Computed values

At the r2SCAN+rVV10 level, Ti4S2Se3Te3 [P3m1, No. 156] shows a density of states within about 0.4 eV of the Fermi level of 0.348 states/eV per atom.

According to r²SCAN, Hf2TiN3 (hafnium titanium nitride) [C2/m, No. 12] (C2/m configuration) has a density of states within about 0.4 eV of the Fermi level of 0.357 states/eV per atom.

According to PBE, ZrTi3Ge4Si4 [C2, No. 5] has a density of states within about 0.4 eV of the Fermi level of 0.370 states/eV per atom.

According to rev-vdW-DF2, MnOF [Pnma, No. 62] (-1.5% (100) biaxial strain, out-of-plane dimension fixed) has a density of states within about 0.4 eV of the Fermi level of 0.216 states/eV per atom, a spin polarisation near the Fermi level of 97.69 %, a largest spin moment on one atom of 3.697 μB, an energy relative to the unstrained cell of 5.560 meV/atom and a mean in-plane stress, positive in tension of -4.693 GPa.